Calculated properties

the aqueous cleavage of the Ge-O bond of Ge(OH)3-OGe(OH)3 (a cluster model of GeO2) by water, 3 further explicit waters, in pure water, associative path / ωB97M-V/SMD//B3LYP-D4 (remark: this method missed its lab check) / contribution of the gas-phase electronic energy to Δ‡G at T = 25 °C: -61.1 kJ/mol / continuum solvation contribution to the Gibbs energy of activation at 25 °C: 37.4 kJ/mol / ΔZPE term of the free-energy barrier ΔG‡ at 25 °C: 16.7 kJ/mol / thermal enthalpy contribution to the Gibbs free energy of activation at 25 °C: -7.5 kJ/mol / contribution of the entropy of activation to ΔG‡ at 25 °C (−TΔS‡): 63.6 kJ/mol
the aqueous cleavage of the Si-O bond of Si(NH2)3-OSiH3 (a cluster model of silicon oxynitride) by water (helped by H3PO4), 3 further explicit waters, etchant at 1 mol/L, associative path / ωB97M-V/SMD//B3LYP-D4 (remark: this method missed its lab check; probably overstates the barrier, as another protonated group would leave first) / contribution of the gas-phase electronic energy to Δ‡G at T = 25 °C: 215.3 kJ/mol / continuum solvation contribution to the Gibbs energy of activation at 25 °C: -110.3 kJ/mol / ΔZPE term of the free-energy barrier ΔG‡ at 25 °C: -4.7 kJ/mol / thermal enthalpy contribution to the Gibbs free energy of activation at 25 °C: -1.9 kJ/mol / contribution of the entropy of activation to ΔG‡ at 25 °C (−TΔS‡): 1.8 kJ/mol
aqueous cleavage of the Si-Si bond of SiH2-SiH2 in the ring SiH2(SiH2)4 (a cluster model of amorphous silicon) by F⁻, associative pathway, 3 additional explicit waters, etchant concentration 1 mol/L / ωB97M-V/SMD//B3LYP-D4 (remark: this method missed its lab check) / contribution of the gas-phase electronic energy to Δ‡G at T = 25 °C: -67.7 kJ/mol / continuum solvation contribution to the Gibbs energy of activation at 25 °C: 88.6 kJ/mol / ΔZPE term of the free-energy barrier ΔG‡ at 25 °C: -0.6 kJ/mol / thermal enthalpy contribution to the Gibbs free energy of activation at 25 °C: -2.8 kJ/mol / contribution of the entropy of activation to ΔG‡ at 25 °C (−TΔS‡): 63.0 kJ/mol
breaking of the Si-N bond by H2F3⁻(aq) in SiN_x modeled as the cluster SiF3-NHSiH3, associative pathway, 3 additional explicit waters, etchant concentration 1 mol/L / ωB97M-V/SMD//B3LYP-D4 (remark: this method missed its lab check; ωB97M-V's Si-N barriers are far below those from measured etch rates) / contribution of the gas-phase electronic energy to Δ‡G at T = 25 °C: 26.2 kJ/mol / continuum solvation contribution to the Gibbs energy of activation at 25 °C: 28.5 kJ/mol / ΔZPE term of the free-energy barrier ΔG‡ at 25 °C: -10.6 kJ/mol / thermal enthalpy contribution to the Gibbs free energy of activation at 25 °C: 2.9 kJ/mol / contribution of the entropy of activation to ΔG‡ at 25 °C (−TΔS‡): -8.9 kJ/mol
aqueous-phase reaction of F⁻ with Si(SiH3)2(OH)-SiH3 (Si cluster model) that breaks the Si-Si bond, associative pathway, 3 additional explicit waters, etchant concentration 1 mol/L / ωB97M-V/SMD//B3LYP-D4 (remark: this method missed its lab check) / contribution of the gas-phase electronic energy to Δ‡G at T = 25 °C: -70.5 kJ/mol / continuum solvation contribution to the Gibbs energy of activation at 25 °C: 79.6 kJ/mol / ΔZPE term of the free-energy barrier ΔG‡ at 25 °C: 4.6 kJ/mol / thermal enthalpy contribution to the Gibbs free energy of activation at 25 °C: -1.2 kJ/mol / contribution of the entropy of activation to ΔG‡ at 25 °C (−TΔS‡): 55.5 kJ/mol
aqueous cleavage of the Si-Si bond of Si(OSiH3)2(SiH3)-SiH3 (a cluster model of silicon under its native oxide) by F⁻, associative pathway, 3 additional explicit waters, etchant concentration 1 mol/L / ωB97M-V/SMD//B3LYP-D4 (remark: this method missed its lab check; rough, as its top isn't a saddle) / contribution of the gas-phase electronic energy to Δ‡G at T = 25 °C: -23.2 kJ/mol / continuum solvation contribution to the Gibbs energy of activation at 25 °C: 37.9 kJ/mol / ΔZPE term of the free-energy barrier ΔG‡ at 25 °C: 4.2 kJ/mol / thermal enthalpy contribution to the Gibbs free energy of activation at 25 °C: -0.2 kJ/mol / contribution of the entropy of activation to ΔG‡ at 25 °C (−TΔS‡): 53.3 kJ/mol
aqueous cleavage of the Si-F bond of SiF3-F by HO2⁻ (keeping its O-O bond), associative pathway, 3 additional explicit waters, etchant concentration 1 mol/L / ωB97M-V/SMD//B3LYP-D4 (remark: this method missed its lab check) / contribution of the gas-phase electronic energy to Δ‡G at T = 25 °C: 111.6 kJ/mol / continuum solvation contribution to the Gibbs energy of activation at 25 °C: -43.3 kJ/mol / ΔZPE term of the free-energy barrier ΔG‡ at 25 °C: -9.7 kJ/mol / thermal enthalpy contribution to the Gibbs free energy of activation at 25 °C: -4.1 kJ/mol / contribution of the entropy of activation to ΔG‡ at 25 °C (−TΔS‡): 11.0 kJ/mol
wet-etch step in which aqueous H2O2 breaks the Ge-O bond of the GeO2 cluster model GeCl2(OH)-OGeH3 while keeping its own O-O bond, associative pathway, 3 additional explicit waters, etchant concentration 1 mol/L / ωB97M-V/SMD//B3LYP-D4 (remark: this method missed its lab check) / contribution of the gas-phase electronic energy to Δ‡G at T = 25 °C: -59.8 kJ/mol / continuum solvation contribution to the Gibbs energy of activation at 25 °C: 51.4 kJ/mol / ΔZPE term of the free-energy barrier ΔG‡ at 25 °C: 6.6 kJ/mol / thermal enthalpy contribution to the Gibbs free energy of activation at 25 °C: -2.0 kJ/mol / contribution of the entropy of activation to ΔG‡ at 25 °C (−TΔS‡): 59.0 kJ/mol
Si-O bond breaking by HF2⁻(aq) in SiO2 modeled as a Si(OH)3-OSi(OH)F2 cluster, associative pathway, 3 additional explicit waters, etchant concentration 1 mol/L / ωB97M-V/SMD//B3LYP-D4 (remark: this method missed its lab check) / contribution of the gas-phase electronic energy to Δ‡G at T = 25 °C: -142.2 kJ/mol / continuum solvation contribution to the Gibbs energy of activation at 25 °C: 97.1 kJ/mol / ΔZPE term of the free-energy barrier ΔG‡ at 25 °C: 14.3 kJ/mol / thermal enthalpy contribution to the Gibbs free energy of activation at 25 °C: -5.3 kJ/mol / contribution of the entropy of activation to ΔG‡ at 25 °C (−TΔS‡): 65.6 kJ/mol
the aqueous cleavage of the Ti-O bond of TiF3-OTi(OH)3 (a cluster model of TiO2) by H3PO4, 3 further explicit waters, etchant at 1 mol/L, a path on which the metal first binds the new group / ωB97M-V/SMD//B3LYP-D4 (remark: this method missed its lab check; the metal has fewer neighbors than in many solids, so may react far more easily than its film; the metal may hold too few waters; ωB97M-V's barriers on metals are below measured ones; forms with a further bridge, which can be much lower, were left out) / contribution of the gas-phase electronic energy to Δ‡G at T = 25 °C: 74.6 kJ/mol / continuum solvation contribution to the Gibbs energy of activation at 25 °C: -32.3 kJ/mol / ΔZPE term of the free-energy barrier ΔG‡ at 25 °C: -4.1 kJ/mol / thermal enthalpy contribution to the Gibbs free energy of activation at 25 °C: 1.2 kJ/mol / contribution of the entropy of activation to ΔG‡ at 25 °C (−TΔS‡): -2.2 kJ/mol
the aqueous cleavage of the In-P bond of In(OH)2(H2O)-PH2 (a cluster model of InP) by HF, no further explicit waters, etchant at 1 mol/L, a path on which the metal first binds the new group / ωB97M-V/SMD//B3LYP-D4 (remark: this method missed its lab check; the metal has fewer neighbors than in many solids, so may react far more easily than its film; the metal may hold too few waters; ωB97M-V's barriers on metals are below measured ones) / contribution of the gas-phase electronic energy to Δ‡G at T = 25 °C: 143.0 kJ/mol / continuum solvation contribution to the Gibbs energy of activation at 25 °C: -23.9 kJ/mol / ΔZPE term of the free-energy barrier ΔG‡ at 25 °C: -15.3 kJ/mol / thermal enthalpy contribution to the Gibbs free energy of activation at 25 °C: -1.3 kJ/mol / contribution of the entropy of activation to ΔG‡ at 25 °C (−TΔS‡): 2.6 kJ/mol
Ge-Si bond breaking by OH⁻(aq) in SiGe modeled as a GeH(OH)2-SiH3 cluster, associative pathway, 3 additional explicit waters, etchant concentration 1 mol/L / ωB97M-V/SMD//B3LYP-D4 (remark: this method missed its lab check; ωB97M-V's barriers for Ge and SiGe are far above those from measured etch rates) / contribution of the gas-phase electronic energy to Δ‡G at T = 25 °C: -87.9 kJ/mol / continuum solvation contribution to the Gibbs energy of activation at 25 °C: 98.4 kJ/mol / ΔZPE term of the free-energy barrier ΔG‡ at 25 °C: 13.3 kJ/mol / thermal enthalpy contribution to the Gibbs free energy of activation at 25 °C: -2.6 kJ/mol / contribution of the entropy of activation to ΔG‡ at 25 °C (−TΔS‡): 57.9 kJ/mol
Si–Ge oxidation by HO2⁻(aq) in SiGe modeled as the Si(SiH3)2(OH)-GeH3 cluster, 1 M etchant, +3 explicit H2O, multi-step oxidation / ωB97M-V/SMD//B3LYP-D4 (remark: this method missed its lab check; ωB97M-V's barriers for Ge and SiGe are far above those from measured etch rates) / contribution of the gas-phase electronic energy to Δ‡G at T = 25 °C: 11.2 kJ/mol / continuum solvation contribution to the Gibbs energy of activation at 25 °C: 12.1 kJ/mol / ΔZPE term of the free-energy barrier ΔG‡ at 25 °C: -2.8 kJ/mol / thermal enthalpy contribution to the Gibbs free energy of activation at 25 °C: -0.8 kJ/mol / contribution of the entropy of activation to ΔG‡ at 25 °C (−TΔS‡): 2.9 kJ/mol
B–O bond cleavage in B(OH)2-OSi(OH)3 (a borosilicate glass cluster model) by H3PO4 in aqueous solution, associative pathway, 3 additional explicit waters, etchant concentration 1 mol/L / ωB97M-V/SMD//B3LYP-D4 (remark: this method missed its lab check) / contribution of the gas-phase electronic energy to Δ‡G at T = 25 °C: -106.2 kJ/mol / continuum solvation contribution to the Gibbs energy of activation at 25 °C: 94.1 kJ/mol / ΔZPE term of the free-energy barrier ΔG‡ at 25 °C: 0.6 kJ/mol / thermal enthalpy contribution to the Gibbs free energy of activation at 25 °C: -5.3 kJ/mol / contribution of the entropy of activation to ΔG‡ at 25 °C (−TΔS‡): 68.3 kJ/mol
aqueous oxidation of the Si-H bond of Si-H at a corner of a ten-atom cage cut from silicon and capped with H, as on a (111) face (a cluster model of silicon) by HO2⁻, 1 M etchant, +3 explicit H2O, multi-step oxidation / ωB97M-V/SMD//B3LYP-D4 (remark: this method missed its lab check; probably too high, as this functional overestimates saddles with a long O-O bond) / contribution of the gas-phase electronic energy to Δ‡G at T = 25 °C: -55.8 kJ/mol / continuum solvation contribution to the Gibbs energy of activation at 25 °C: 92.8 kJ/mol / ΔZPE term of the free-energy barrier ΔG‡ at 25 °C: -1.8 kJ/mol / thermal enthalpy contribution to the Gibbs free energy of activation at 25 °C: 3.8 kJ/mol / contribution of the entropy of activation to ΔG‡ at 25 °C (−TΔS‡): 47.9 kJ/mol
H3O⁺-assisted Si–O bond scission by aqueous HF in the Si(OH)3–OB(OH)2 cluster model of borosilicate glass, 3 additional explicit water molecules, 1 M preassociated etchant, associative pathway / ωB97M-V/SMD//B3LYP-D4 (remark: this method missed its lab check) / contribution of the gas-phase electronic energy to Δ‡G at T = 25 °C: -96.9 kJ/mol / continuum solvation contribution to the Gibbs energy of activation at 25 °C: 89.8 kJ/mol / ΔZPE term of the free-energy barrier ΔG‡ at 25 °C: 9.9 kJ/mol / thermal enthalpy contribution to the Gibbs free energy of activation at 25 °C: -1.2 kJ/mol / contribution of the entropy of activation to ΔG‡ at 25 °C (−TΔS‡): 55.4 kJ/mol
In-Sb bond breaking by HBr(aq) in InSb modeled as an InCl2(H2O)-SbH2 cluster, 3 additional explicit water molecules, 1 M preassociated etchant, incoming ligand binds to the metal first / ωB97M-V/SMD//B3LYP-D4 (remark: this method missed its lab check; the metal has fewer neighbors than in many solids, so may react far more easily than its film; the metal may hold too few waters; ωB97M-V's barriers on metals are below measured ones) / contribution of the gas-phase electronic energy to Δ‡G at T = 25 °C: 109.9 kJ/mol / continuum solvation contribution to the Gibbs energy of activation at 25 °C: -16.0 kJ/mol / ΔZPE term of the free-energy barrier ΔG‡ at 25 °C: -14.2 kJ/mol / thermal enthalpy contribution to the Gibbs free energy of activation at 25 °C: -0.4 kJ/mol / contribution of the entropy of activation to ΔG‡ at 25 °C (−TΔS‡): 1.9 kJ/mol
aqueous cleavage of the P-O bond of [PH(O)2-OPH(O)2]²⁻ by water, microsolvated by 3 additional waters, in pure water, associative channel / ωB97M-V/SMD//B3LYP-D4 (remark: this method missed its lab check; continuum solvation is poor at so high a charge) / contribution of the gas-phase electronic energy to Δ‡G at T = 25 °C: 158.4 kJ/mol / continuum solvation contribution to the Gibbs energy of activation at 25 °C: -20.3 kJ/mol / ΔZPE term of the free-energy barrier ΔG‡ at 25 °C: -8.3 kJ/mol / thermal enthalpy contribution to the Gibbs free energy of activation at 25 °C: -0.4 kJ/mol / contribution of the entropy of activation to ΔG‡ at 25 °C (−TΔS‡): -1.6 kJ/mol
aqueous cleavage of the Ge-O bond of GeF3-OSiH3 (a cluster model of SiGe's oxide) by H2O2 (keeping its O-O bond), associative pathway, 3 additional explicit waters, etchant concentration 1 mol/L / ωB97M-V/SMD//B3LYP-D4 (remark: this method missed its lab check) / contribution of the gas-phase electronic energy to Δ‡G at T = 25 °C: 10.5 kJ/mol / continuum solvation contribution to the Gibbs energy of activation at 25 °C: 52.5 kJ/mol / ΔZPE term of the free-energy barrier ΔG‡ at 25 °C: -8.0 kJ/mol / thermal enthalpy contribution to the Gibbs free energy of activation at 25 °C: 0.7 kJ/mol / contribution of the entropy of activation to ΔG‡ at 25 °C (−TΔS‡): -3.2 kJ/mol
aqueous cleavage of the Si-N bond of Si(OH)2-NH in the ring Si(OH)2NH(SiH2NH)2 (a cluster model of silicon nitride) by water, +3 explicit H2O, pure H2O, direct, no adduct / ωB97M-V/SMD//B3LYP-D4 (remark: this method missed its lab check; ωB97M-V's Si-N barriers are far below those from measured etch rates) / contribution of the gas-phase electronic energy to Δ‡G at T = 25 °C: 67.4 kJ/mol / continuum solvation contribution to the Gibbs energy of activation at 25 °C: -25.4 kJ/mol / ΔZPE term of the free-energy barrier ΔG‡ at 25 °C: 6.2 kJ/mol / thermal enthalpy contribution to the Gibbs free energy of activation at 25 °C: -1.2 kJ/mol / contribution of the entropy of activation to ΔG‡ at 25 °C (−TΔS‡): 46.5 kJ/mol
the aqueous cleavage of the Ga-P bond of Ga(OH)2(H2O)-PH2 (a cluster model of GaP) by acid hydrolysis with H3O⁺, 2 further explicit waters, etchant at 1 mol/L, hydrolysis / ωB97M-V/SMD//B3LYP-D4 (remark: this method missed its lab check; the metal has fewer neighbors than in many solids, so may react far more easily than its film; the metal may hold too few waters; ωB97M-V's barriers on metals are below measured ones) / contribution of the gas-phase electronic energy to Δ‡G at T = 25 °C: 111.3 kJ/mol / continuum solvation contribution to the Gibbs energy of activation at 25 °C: -33.5 kJ/mol / ΔZPE term of the free-energy barrier ΔG‡ at 25 °C: -11.1 kJ/mol / thermal enthalpy contribution to the Gibbs free energy of activation at 25 °C: -2.3 kJ/mol / contribution of the entropy of activation to ΔG‡ at 25 °C (−TΔS‡): 6.1 kJ/mol
aqueous cleavage of the B-O bond of B(OH)2-OPO(OH)2 (a cluster model of borophosphosilicate glass) by HF2⁻, associative pathway, 3 additional explicit waters, etchant concentration 1 mol/L / ωB97M-V/SMD//B3LYP-D4 (remark: this method missed its lab check) / contribution of the gas-phase electronic energy to Δ‡G at T = 25 °C: 11.5 kJ/mol / continuum solvation contribution to the Gibbs energy of activation at 25 °C: 15.3 kJ/mol / ΔZPE term of the free-energy barrier ΔG‡ at 25 °C: -0.4 kJ/mol / thermal enthalpy contribution to the Gibbs free energy of activation at 25 °C: -3.5 kJ/mol / contribution of the entropy of activation to ΔG‡ at 25 °C (−TΔS‡): 10.2 kJ/mol
oxidation of the Si–Si bond in the silicon cluster model Si(OH)3-SiH3 by HO2⁻ in aqueous solution, 1 M etchant, +6 explicit H2O, multi-step oxidation / ωB97M-V/SMD//B3LYP-D4 (remark: this method missed its lab check) / contribution of the gas-phase electronic energy to Δ‡G at T = 25 °C: 55.9 kJ/mol / continuum solvation contribution to the Gibbs energy of activation at 25 °C: -9.0 kJ/mol / ΔZPE term of the free-energy barrier ΔG‡ at 25 °C: -5.9 kJ/mol / thermal enthalpy contribution to the Gibbs free energy of activation at 25 °C: 2.1 kJ/mol / contribution of the entropy of activation to ΔG‡ at 25 °C (−TΔS‡): -3.4 kJ/mol
Si-Si bond scission by HF(aq) in Si(SiH3)(SnH3)(OH)-SiH3 (a molecular model of SiGeSn), associative pathway, 3 additional explicit waters, etchant concentration 1 mol/L / ωB97M-V/SMD//B3LYP-D4 (remark: this method missed its lab check; a structure keeps a stray imaginary mode) / contribution of the gas-phase electronic energy to Δ‡G at T = 25 °C: 78.5 kJ/mol / continuum solvation contribution to the Gibbs energy of activation at 25 °C: -39.1 kJ/mol / ΔZPE term of the free-energy barrier ΔG‡ at 25 °C: 2.8 kJ/mol / thermal enthalpy contribution to the Gibbs free energy of activation at 25 °C: 0.1 kJ/mol / contribution of the entropy of activation to ΔG‡ at 25 °C (−TΔS‡): 51.8 kJ/mol